{"compound": "amorphous indium zinc oxide with an atomic In:Zn ratio of 1:3", "system": "Zn atom (bonded to 4 O; 3.54 Å from the defect) at interstitial H (charge +1; as a hydroxyl; nearest metals Zn at 2.4 Å, In at 2.5 Å, Zn at 2.5 Å, In at 2.6 Å and Zn at 3.0 Å)", "method": "HSE06 on r2SCAN geometries", "remark": "such values missed their lab check; a learned potential made the glass", "electric quadrupole interaction constant C_Q(⁶⁷Zn) [MHz]": 36.8}
{"compound": "amorphous In-Zn oxide (In:Zn = 5:1)", "system": "Zn atom (bonded to 4 O; 3.99 Å from the defect) at an O vacancy holding one H (charge +1; as H on metal; the missing O was bonded to 3 In; nearest metals In at 2.0 Å, In at 2.3 Å, In at 2.3 Å, Zn at 3.0 Å and In at 3.4 Å)", "method": "LAK on r2SCAN geometries", "remark": "such values missed their lab check; a learned potential made the glass", "electric quadrupole interaction constant C_Q(⁶⁷Zn) [MHz]": 22.3}
{"compound": "amorphous In-Zn oxide (In:Zn = 1:5)", "system": "Zn atom (bonded to 4 O at 1.95 to 2.11 Å), defect-free, quenched sample 6", "method": "HSE06 on r2SCAN geometries", "remark": "such values missed their lab check; a learned potential made the glass", "electric quadrupole interaction constant C_Q(⁶⁷Zn) [MHz]": 36.0}
{"compound": "amorphous indium zinc oxide with an atomic In:Zn ratio of 2:1", "system": "Zn atom (bonded to 4 O; 3.49 Å from the defect) at interstitial H (charge -1; as a hydroxyl; nearest metals Zn at 2.5 Å, Zn at 2.7 Å, In at 2.7 Å, In at 3.0 Å and In at 3.0 Å)", "method": "r²SCAN", "remark": "such values missed their lab check; a learned potential made the glass; the structure isn't a minimum in HSE06; it may ionize in a larger cell; metals trap two of the electrons, and in HSE06 such forms are almost never as stable as charge +1; includes a lasting rearrangement of the glass", "electric quadrupole interaction constant C_Q(⁶⁷Zn) [MHz]": -23.1, "quadrupolar asymmetry": 0.79}
{"compound": "amorphous indium zinc oxide with an atomic In:Zn ratio of 1:2", "system": "Zn atom (bonded to 3 O; 3.20 Å from the defect) at an O vacancy holding one H (charge -1; as H on metal; the missing O was bonded to 1 In and 3 Zn; nearest metals Zn at 1.9 Å, Zn at 2.1 Å, In at 2.3 Å, Zn at 2.4 Å and Zn at 2.8 Å)", "method": "LAK on r2SCAN geometries", "remark": "such values missed their lab check; a learned potential made the glass; it may ionize in a larger cell; metals trap two of the electrons, and in HSE06 such forms are almost never as stable as charge +1", "electric quadrupole interaction constant C_Q(⁶⁷Zn) [MHz]": 53.0}
{"compound": "amorphous In-Ga-Zn-O (In:Ga:Zn = 1:3:2)", "system": "Zn atom (bonded to 4 O at 1.98 to 2.01 Å), quenched sample no. 8, free of defects", "method": "r²SCAN", "remark": "such values missed their lab check; a learned potential made the glass", "electric quadrupole interaction constant C_Q(⁶⁷Zn) [MHz]": -12.7, "quadrupolar asymmetry": 0.57}
{"compound": "a-InGaZnO₄ model prepared by cooling at 3 K/ps", "system": "Zn atom (bonded to 4 O; 3.60 Å from the defect) at an O vacancy (charge +2; the missing O was bonded to 3 Ga; nearest metals Ga at 1.6 Å, Ga at 2.1 Å, Ga at 2.7 Å, Ga at 2.7 Å and In at 3.2 Å)", "method": "r²SCAN", "remark": "such values missed their lab check; a learned potential made the glass; includes a lasting rearrangement of the glass", "electric quadrupole interaction constant C_Q(⁶⁷Zn) [MHz]": -13.2, "quadrupolar asymmetry": 0.56}
{"compound": "amorphous gallium zinc oxide with an atomic Ga:Zn ratio of 1:1", "system": "Zn atom (bonded to 4 O; 3.60 Å from the defect) at interstitial H (charge +1; as a hydroxyl; nearest metals Ga at 2.4 Å, Zn at 2.6 Å, Ga at 2.7 Å, Zn at 2.9 Å and Ga at 3.1 Å)", "method": "HSE06 on r2SCAN geometries", "remark": "such values missed their lab check; a learned potential made the glass", "electric quadrupole interaction constant C_Q(⁶⁷Zn) [MHz]": -21.0}
{"compound": "amorphous In-Ga-Zn-O (In:Ga:Zn = 1:1:2)", "system": "Zn atom (bonded to 4 O at 1.96 to 2.03 Å), quenched sample no. 7, free of defects", "method": "r²SCAN", "remark": "such values missed their lab check; a learned potential made the glass", "electric quadrupole interaction constant C_Q(⁶⁷Zn) [MHz]": 14.8, "quadrupolar asymmetry": 0.83}
{"compound": "amorphous Ga-Zn oxide (Ga:Zn = 1:2)", "system": "Zn atom (bonded to 4 O; 3.02 Å from the defect) at interstitial H (charge +1; as a hydroxyl; nearest metals Ga at 2.4 Å, Zn at 2.4 Å, Zn at 2.5 Å, Zn at 2.9 Å and Zn at 3.0 Å)", "method": "r²SCAN", "remark": "such values missed their lab check; a learned potential made the glass; includes a lasting rearrangement of the glass", "electric quadrupole interaction constant C_Q(⁶⁷Zn) [MHz]": 29.7, "quadrupolar asymmetry": 0.45}
{"compound": "amorphous In-Ga-Zn-O (In:Ga:Zn = 5:1:3)", "system": "Zn atom (bonded to 4 O; 3.31 Å from the defect) at an O vacancy holding two H (charge +2; as one H on metal and a hydroxyl; the missing O was bonded to 2 In and 2 Zn; nearest metals In at 1.9 Å, Zn at 2.1 Å, Zn at 2.2 Å, In at 2.6 Å and Zn at 3.7 Å)", "method": "r²SCAN", "remark": "such values missed their lab check; a learned potential made the glass; the sign means little, as η is near 1", "electric quadrupole interaction constant C_Q(⁶⁷Zn) [MHz]": 22.4, "quadrupolar asymmetry": 0.98}
{"compound": "amorphous In-Ga-Zn-O (In:Ga:Zn = 2:1:2)", "system": "Zn atom (bonded to 4 O at 1.94 to 2.01 Å), quenched sample no. 6, free of defects", "method": "r²SCAN", "remark": "such values missed their lab check; a learned potential made the glass", "electric quadrupole interaction constant C_Q(⁶⁷Zn) [MHz]": 11.2, "quadrupolar asymmetry": 0.09}
{"compound": "amorphous In-Ga-Zn oxide (In:Ga:Zn = 2:1:3)", "system": "Zn atom (bonded to 4 O at 1.95 to 2.03 Å), defect-free, quenched sample 4", "method": "HSE06 on r2SCAN geometries", "remark": "such values missed their lab check; a learned potential made the glass", "electric quadrupole interaction constant C_Q(⁶⁷Zn) [MHz]": 23.4}
{"compound": "amorphous gallium zinc oxide with an atomic Ga:Zn ratio of 1:5", "system": "Zn atom (bonded to 4 O; 3.19 Å from the defect) at interstitial H (charge -1; as a hydroxyl; nearest metals Zn at 2.5 Å, Zn at 2.5 Å, Zn at 2.8 Å, Zn at 2.9 Å and Ga at 3.0 Å)", "method": "HSE06 on r2SCAN geometries", "remark": "such values missed their lab check; a learned potential made the glass; metals trap two of the electrons, and in HSE06 such forms are almost never as stable as charge +1; includes a lasting rearrangement of the glass", "electric quadrupole interaction constant C_Q(⁶⁷Zn) [MHz]": 5.8}
{"compound": "amorphous gallium zinc oxide with an atomic Ga:Zn ratio of 5:1", "system": "Zn atom (bonded to 5 O; to 6 O without the defect; 3.14 Å from the defect) at interstitial H (charge -1; as a hydroxyl; nearest metals Ga at 2.3 Å, Ga at 2.4 Å, Ga at 2.6 Å, Ga at 2.7 Å and Zn at 3.1 Å)", "method": "r²SCAN", "remark": "such values missed their lab check; a learned potential made the glass; metals trap two of the electrons", "electric quadrupole interaction constant C_Q(⁶⁷Zn) [MHz]": -13.1, "quadrupolar asymmetry": 0.79}
{"compound": "amorphous In-Ga-Zn-O (In:Ga:Zn = 5:1:6)", "system": "Zn atom (bonded to 4 O; to 5 O without the defect; 2.70 Å from the defect) at an O vacancy (charge 0; the missing O was bonded to 1 In and 2 Zn; nearest metals In at 1.3 Å, Zn at 1.7 Å, Zn at 2.7 Å, Zn at 2.8 Å and Zn at 3.2 Å)", "method": "LAK on r2SCAN geometries", "remark": "such values missed their lab check; a learned potential made the glass; includes a lasting rearrangement of the glass; the sign means little, as η is near 1", "electric quadrupole interaction constant C_Q(⁶⁷Zn) [MHz]": -21.7}
{"compound": "amorphous gallium zinc oxide with an atomic Ga:Zn ratio of 2:1", "system": "Zn atom (bonded to 4 O; 3.27 Å from the defect) at an O vacancy (charge +2; the missing O was bonded to 2 Ga and 1 Zn; nearest metals Zn at 2.4 Å, Ga at 2.5 Å, Ga at 2.8 Å, Ga at 2.9 Å and Zn at 3.3 Å)", "method": "HSE06 on r2SCAN geometries", "remark": "such values missed their lab check; a learned potential made the glass", "electric quadrupole interaction constant C_Q(⁶⁷Zn) [MHz]": 22.6}
{"compound": "amorphous indium zinc oxide with an atomic In:Zn ratio of 1:1", "system": "Zn atom (bonded to 4 O; 2.62 Å from the defect) at interstitial H (charge +1; as a hydroxyl; nearest metals Zn at 2.5 Å, Zn at 2.6 Å, Zn at 2.6 Å, In at 2.6 Å and In at 2.8 Å)", "method": "LAK on r2SCAN geometries", "remark": "such values missed their lab check; a learned potential made the glass", "electric quadrupole interaction constant C_Q(⁶⁷Zn) [MHz]": 25.5}
{"compound": "amorphous In-Ga-Zn-O (In:Ga:Zn = 1:1:4)", "system": "Zn atom (bonded to 5 O; 2.56 Å from the defect) at an O vacancy with one H 2.1 Å away (charge -1; as H on metal; the missing O was bonded to 1 Ga and 2 Zn; the metals nearest to the vacant site are Ga at 1.5 Å, Zn at 1.6 Å, Zn at 1.9 Å, Ga at 3.3 Å and Zn at 3.4 Å)", "method": "r²SCAN", "remark": "such values missed their lab check; a learned potential made the glass; it may ionize in a larger cell; metals trap two of the electrons, and in HSE06 such forms are almost never as stable as charge +1", "electric quadrupole interaction constant C_Q(⁶⁷Zn) [MHz]": 19.5, "quadrupolar asymmetry": 0.57}
{"compound": "amorphous In-Ga-Zn-O (In:Ga:Zn = 10:1:1)", "system": "Zn atom (neighbours O at 2.09, 2.11, 2.13, 2.17 and 2.40 Å; H at 1.78 Å; nearest metal Zn at 2.78 Å; 1.78 Å from the defect) at interstitial H (charge -1; as H on metal; nearest metals Zn at 1.8 Å, In at 1.9 Å, In at 2.9 Å, In at 3.3 Å and In at 3.4 Å)", "method": "LAK on r2SCAN geometries", "remark": "such values missed their lab check; a learned potential made the glass; the structure isn't a minimum in HSE06; usually not the lowest form at this charge; the sign means little, as η is near 1", "electric quadrupole interaction constant C_Q(⁶⁷Zn) [MHz]": 9.3, "quadrupolar asymmetry": 0.89}
{"compound": "amorphous In-Ga-Zn-O (In:Ga:Zn = 2:1:1)", "system": "Zn atom (bonded to 5 O; 3.22 Å from the defect) at interstitial H (charge -1; as a hydroxyl; nearest metals Ga at 2.2 Å, Zn at 2.3 Å, In at 2.4 Å, In at 3.0 Å and In at 3.0 Å)", "method": "LAK on r2SCAN geometries", "remark": "such values missed their lab check; a learned potential made the glass; it may ionize in a larger cell; metals trap two of the electrons, and in HSE06 such forms are almost never as stable as charge +1", "electric quadrupole interaction constant C_Q(⁶⁷Zn) [MHz]": 27.2}
{"compound": "amorphous In-Ga-Zn-O (In:Ga:Zn = 1:3:6)", "system": "Zn atom (bonded to 4 O; 3.71 Å from the defect) at an O vacancy holding one H (charge -1; as H on metal; the missing O was bonded to 1 In, 1 Ga and 2 Zn; nearest metals Zn at 1.6 Å, Zn at 1.8 Å, Ga at 2.2 Å, In at 2.3 Å and Zn at 2.6 Å)", "method": "LAK on r2SCAN geometries", "remark": "such values missed their lab check; a learned potential made the glass; it may ionize in a larger cell; metals trap two of the electrons, and in HSE06 such forms are almost never as stable as charge +1", "electric quadrupole interaction constant C_Q(⁶⁷Zn) [MHz]": 22.0}
{"compound": "amorphous In-Ga-Zn-O (In:Ga:Zn = 3:1:2)", "system": "Zn atom (with a share of the trapped electrons; neighbours O at 1.99, 2.03 and 2.07 Å; nearest metal Ga at 2.49 Å; 1.48 Å from the defect) at an O vacancy with one H 3.6 Å away (charge -1; as H on metal; the missing O was bonded to 3 In and 1 Ga; the metals nearest to the vacant site are Zn at 1.5 Å, Ga at 1.6 Å, In at 2.5 Å, Zn at 2.8 Å and Zn at 3.5 Å)", "method": "LAK on r2SCAN geometries", "remark": "such values missed their lab check; a learned potential made the glass; it may ionize in a larger cell; metals trap two of the electrons, and in HSE06 such forms are almost never as stable as charge +1", "electric quadrupole interaction constant C_Q(⁶⁷Zn) [MHz]": -13.4, "quadrupolar asymmetry": 0.33}